Computed values

Calculations on Pt substituting for Ta in amorphous Ru₃₇Ta₃₇N₂₆ (averaged over the different sites) with r²SCAN (remark: a learned potential made the glass) yield a Bader charge of Pt of -0.47 e, a Bader volume of Pt of 19.2 Å³, a magnetic moment of Pt of 0 μB and a distance from Pt to its nearest atom of 2.23 Å.

Calculations on Pt migration by the vacancy mechanism in Ta2N in P-31m (on Ta's site, paired with a vacancy of Ta) with r²SCAN yield a Bader charge of Pt (at the transition state) of -1.13 e, a magnetic moment of Pt (at the transition state) of 0 μB, a relaxation volume (at the transition state) of 0.1 Å³, a shortest Pt-N distance (at the transition state) of 2.31 Å and a shortest Pt-Ta distance (at the transition state) of 2.62 Å.

With r²SCAN, we obtain for interstitial Pt in amorphous Al₂O₃ (charge state q = +1, lowest-energy site per supercell, averaged over supercells) (remark: a learned potential made the glass) a Bader charge of Pt of 0.28 e and a net spin moment of 1 μB.

Calculations on a surface Pt atom (bonded to 9 Pt, and to C and 2 Co of the adsorbate; 0.2 Å above the adsorbate-free surface's top heavy atom) beside the adsorbed product of the step CCTBA → CO* + C11H10Co2O5* (CCTBA dissociates at its Co-C bond) on clean Pt(111) (coverage 0.94 × 10¹⁴ cm⁻²) with r²SCAN on r²SCAN+rVV10 geometries (remark: the program warned about the relaxation's electronic state; the product may have lower forms) yield a Bader charge of Pt (ground state) of -0.07 e and a Bader charge of Pt (with the core hole, counting its charge) of -0.01 e.